Computed values

the gas-phase DEA reaction MnBr(CO) + e⁻ → Mn(CO) + Br⁻ was studied in PBE0-D3(BJ)//ωB97X-D3(BJ) (remark: not checked against measurements; a ligand is only loosely held, with no true bond), where its thermochemical reaction threshold ΔE(0 K) equals 0.65 eV.